r2SCAN+rVV10 run on AgSbSe₂ [Cmc2₁] finished: total magnetic moment per atom = 0.00 μ_B/atom
r2SCAN+D4 run on ScTeI [P2₁/m] finished: total magnetic moment per atom = 0.00 μ_B/atom
optB86b-vdW run on HfZrOCl₂ [P3m1] finished: total magnetic moment per atom = 0.00 μ_B/atom
DFT (r2SCAN) run on K3Sb2I7Br2 [C2] finished: total magnetic moment per atom = 0.00 μ_B/atom